Simulation summary

1. ordered Si0.5Ge0.5 (space group #187), Ge-site Sn (site 1 of 3), 1 in 24: optB88-vdW (remark: doubtful: it includes the strain energy of another functional's geometry) substitution energy 0.45 eV
2. FeCo6Al5 (space group C2/m), Ga substituting for Al (site 3 of 3), 1 in 15: PBEsol substitution energy 0.54 eV
3. Ta3B4 (space group Immm), Sn substituting for Ta (7-fold site), 1 in 15: HSE06 (remark: doubtful: it includes the strain energy of another functional's geometry) substitution energy 5.63 eV
4. vacancy-ordered double perovskite Cs2TeBr6 (space group #225), Br-site Cl, 1 in 24: r2SCAN substitution energy -0.21 eV
5. CsCl-type RuAl, Al-site Pt, 1 in 16: r2SCAN substitution energy 2.03 eV
6. Pb2SeTe (space group Pmmn), I substituting for Te, 1 in 8: HSE06 (remark: doubtful: it includes the strain energy of another functional's geometry) substitution energy 0.23 eV
7. UFe2P2 (space group #139), U-site Nb, 1 in 5: r2SCAN (remark: doubtful: it includes the strain energy of another functional's geometry) substitution energy 0.69 eV
8. Pd5SnSe (space group #123), Sn-site Ge, 1 in 4: PBEsol substitution energy 0.73 eV